Calculated properties

hydrogen-terminated germanium (111) with one Ge-H bond per top-layer atom, etch step (*Ge)GeI3 → *GeI + GeI2(g) (GeI2 leaving), simulation cell of 1.25 nm² by RPBE//r2SCAN+rVV10 (remark: r2SCAN+rVV10 missed its lab check on barriers) -> reaction barrier 0.72 eV, reverse barrier from the adsorbed products 0.66 eV, effective activation energy Ea,eff (largest rise from any state to any subsequent state, desorption included) 0.72 eV
gaseous GeO2, name: germanium dioxide by ωB97M-V without VV10//ωB97X-D3(BJ) -> dipole moment μ 0.01 D
6-atom Mn cluster on the bare AlN(10-10) surface, most stable configuration found, no reaction with the surface by DFT (PBEsol) (remark: the same calculation in r2SCAN+rVV10 missed its lab check; a larger cell may hold a lower, longer shape) -> −E_form per atom of the adsorbed cluster, relative to isolated adatoms (positive = stable) 0.71 eV, energy cost of splitting off one atom as an isolated adatom 0.45 eV, per-atom atomization energy of the supported cluster, to free atoms and the bare surface 3.06 eV, fragmentation energy, N → 4 + 2 atoms, both fragments adsorbed 0.96 eV, fragmentation energy, N → 3 + 3 atoms, both fragments adsorbed 1.38 eV
a-SiO2 with OH coverage of 4.1 nm⁻², Si atom (in C6H16NSi; bonded to 2 H and N, and to O of the surface) of reacted SiH3(NiPr2) (split into C6H16NSi (on O) and H (on Si)), 0.69 nm⁻² coverage by r2SCAN on r2SCAN+rVV10 geometries (remark: one small patch, and a learned potential made the glass; the surface is metastable, as it has a lower form; other products may be lower) -> ground-state q_Bader(Si) 2.88 e, Bader charge of Si with the core hole (hole charge included) 2.45 e, Bader electrons gained by the adsorbate upon core-hole creation (overestimates the charge transfer) 0.23
CuAl2 (copper dialuminide) (No. 140), point defect Mn_Al by r2SCAN meta-GGA (remark: not checked against measurements) -> E_sol(Mn), μ_Mn = E_bulk(Mn), μ_Al = E_bulk(Al) 0.10 eV
amorphous Si2N2O with 1.7 NH2, 3.4 OH and 3.4 NH per nm², reaction N-H* + Ge2H6 → N-GeH3* + GeH4, 1.18 nm² cell, gas at 10 Pa by transition-state theory on optB88-vdW//r2SCAN+rVV10 (remark: not checked against measurements; its edge-sharing tetrahedra may be unusually reactive; one patch of a glass that a learned potential made; the slab has a lower form; with estimated vibrations) -> log10 of the desorption rate constant of the gaseous product in s⁻¹ at 250 °C 12.5
the reaction SiH3Cl* → SiH2Cl* + H* on Si-terminated CoSi2(111) by RPBE//rev-vdW-DF2 (remark: DFT didn't follow the whole path) -> ETS relative to the gas-phase reactant 0.54 eV
gas-phase reaction Si(OMe)3(OSiH3) → Si(OMe)2(OSiH3) + OMe by a collision-limit estimate on ωB97M-V//PBE0-D3(BJ) (remark: not checked against measurements) -> log10(k∞,max/s⁻¹) at 200 °C -37.8, log10(k∞,max/s⁻¹) at 300 °C -27.8, log10(k∞,max/s⁻¹) at 400 °C -20.7
reaction H2O* + O* → 2 OH* on Ru(0001) precovered with 11.8 O per nm², in-plane cell area 1.02 nm² by harmonic transition-state theory on rev-vdW-DF2 (remark: this method missed its lab check on clean surfaces' barriers; the layer rearranges into a higher form than its reference, and a lower one may exist) -> log10 k_fwd (s⁻¹ per site, unit coverages) at 200 °C 4.6, log10 k_fwd (s⁻¹ per site, unit coverages) at 300 °C 6.0, log10 k_fwd (s⁻¹ per site, unit coverages) at 400 °C 6.9
gas-phase reaction Ir(C5Me5)(C2H4)2 + NH3 → Ir(NH2)(C2H4)2 + C5Me5H by ωB97M(2)//ωB97M-V (remark: not checked against measurements; the saddle lies below the separated products; the barrier from the reactants' complex may be much higher) -> one-step enthalpic barrier at 298 K, measured from the isolated reactants 210.2 kJ mol⁻¹
freestanding HfO2 membrane with (110) faces and 3 cation layers, derived from the polar oIII polymorph (Pca2_1), polar axis along c, clean surfaces by HSE06 on r2SCAN+rVV10 geometries (remark: not checked against measurements; it may have no barrier to the lower form; only metastable) -> surface energy σ (mean of both faces) 1.88 J m-2, total energy relative to the bulk m-phase (P21/c) 1496.9 meV per cation, magnitude of the vacuum-level offset between the two faces 0.02 eV
aqueous oxidation of the Si-H bond of Si(SiH3)(PH2)(OH)-H (a cluster model of silicon with phosphorus) by H2O2, 1 M etchant, +3 explicit H2O, multi-step oxidation by ωB97M-V/SMD//B3LYP-D4 (remark: this method missed its lab check; the change with temperature is unreliable) -> largest free energy barrier at 80 °C measured from the reactants or any preceding minimum 131.8 kJ mol⁻¹, common logarithm of the transition-state theory (TST) rate per bond per second in 1 molar etchant at 80 °C -6.6